amorphous Al2O3 MIM capacitor with W(110) electrodes, Al atom (bonded to 2 O at 1.80 to 1.85 Å, 3 W at 2.61 to 3.24 Å and 1 Al at 2.81 Å; 2.1 Å into the amorphous Al2O3 from the electrode's outer plane) in a stack
functional: r²SCAN ΔSCF
remark: atoms' shifts narrowly missed their lab check; one small model of the interface; the stack has a lower, rebuilt form; the oxide's binding energies are probably too high
Al 2p XPS peak position in binding energy (E_F = 0, calibrated to one measured peak): 73.19 eV